Simulation summary

Calculations on CdZrO2Br2 (space group P4mm) (at 1 GPa) with PBE+D3(BJ) yield a ΔV/V_0 of -2.872 %.